First-principles data

crystal; symmetry; case; functional; remark; resistivity at 300 K [μΩ cm]; experiment
TaV3Zn2C2; P3m1; -; PBEsol; doubtful; 96; -
Ag3Al; Cmmm; on the lattice of Zn3Al; PBEsol; -; 5; unstrained Ag3Al (P4332): resistivity = 36.4 μΩ cm (298 K, printed as conductivity)
InGaTe2; R-3m, rhombohedral; -; r2SCAN; -; 27; -
Ti2Rh; I4/mmm, tetragonal; -; r2SCAN; -; 10; -
BaScCu2Ge2; P-3m1, trigonal; in the unit cell of BaYCu2Ge2; PBEsol; -; 38; -
WTaMoRu; P4mm; on the lattice of TiTaMoRu; r2SCAN; -; 42; -
ZrRuAl; P-62m, hexagonal; -; PBEsol; -; 58; -
V4C3; Cmmm, orthorhombic; -; r2SCAN; -; 30; -
Ba2CuAl; R3m, rhombohedral; -; r2SCAN; doubtful; 98; -
Sc4Zn3Mg; R-3m; on the lattice of Sc4Zn3Al; PBEsol; -; 41; -
BaMg2AgZn; I4mm, tetragonal; -; PBEsol; -; 20; -
Mg2Sc2Ag3Zn; P-4m2; -; PBEsol; -; 19; -
dhcp palladium; P6_3/mmc, hexagonal; -; PBEsol; -; 16; Pd (Fm-3m): resistivity = 11 μΩ cm (293 K)
W2IrPt; P4/mmm, tetragonal; -; r2SCAN; -; 12; -
Ti2VC2Si; P-6m2, hexagonal; -; r2SCAN; -; 41; -
ScPd2Mg2; P-3m1, trigonal; in the unit cell of ScPd2In2; PBEsol; -; 14; -
W2Ru3Ir3; P-6m2, hexagonal; -; PBEsol; -; 11; -
HfAu2Zn; P4/mmm, tetragonal; -; PBEsol; -; 16; -
Ti6SiAs; Pm-3, cubic; -; PBEsol; doubtful; 95; -
Pt2CuAl; P4/mmm; -; r2SCAN; -; 11; -
V2In; I4/mmm, tetragonal; [001] axis strained by +3%, remaining dimensions unchanged; r2SCAN; -; 18; -
HfNi2Si2; I4/mmm, tetragonal; -1% strain applied along the [001] axis; PBEsol; -; 12; -
Cu2STe; P-4m2, tetragonal; under biaxial strain of +0.8% in the (100) plane; r2SCAN; -; 23; -
BaZnSn; C2/m, monoclinic; -; PBEsol; doubtful; 39; -